DFT results

Compound, Symmetry, System, Functional, Remark, Result
Zr3NbTi2Ge4, "Amm2, No. 38", biaxially strained by +0.8% in the (100) plane, PBEsol+SOC, -, DOS within ~0.2 eV of E_F 0.844 states/eV per atom
Nb3ZnIn2, "P4/mmm, No. 123", -, DFT-LDA, doubtful, DOS within ~0.2 eV of E_F 0.376 states/eV per atom
Ba2Pt3AgSn4, "P-4m2, No. 115", -, GGA-PBEsol, -, DOS within ~0.2 eV of E_F 0.497 states/eV per atom
K2ZrTaO6, "Fm-3m, No. 225", "(001) plane strained biaxially by +2.25%, remaining dimensions unchanged", HSEsol, -, DOS within ~0.2 eV of E_F 0.452 states/eV per atom; strain energy 18.38 meV atom⁻¹; average in-plane stress (tensile positive) 9.175 GPa
RuNi2Al3, P-3m1, +0.75% biaxial strain in the (11-20) plane, HSE, -, DOS within ~0.2 eV of E_F 0.351 states/eV per atom; strain energy 1.431 meV atom⁻¹; average in-plane stress (tensile positive) 2.366 GPa
Fe3Ni7, "C2/m, No. 12", biaxially strained by +1.5% in the (001) plane, GGA-PBEsol, "doubtful: the average over energy may be far from the value at the Fermi level itself, and can even change the other way", DOS within ~0.2 eV of E_F 0.863 states/eV per atom
Au2AgSn4, "R-3m, No. 166", at 6 GPa, AM05, -, DOS within ~0.2 eV of E_F 0.384 states/eV per atom
elemental chlorine, "I4/mmm, No. 139", -, LDA (VWN), -, DOS within ~0.2 eV of E_F 0.441 states/eV per atom; average Fermi velocity 11.36 10⁵ m/s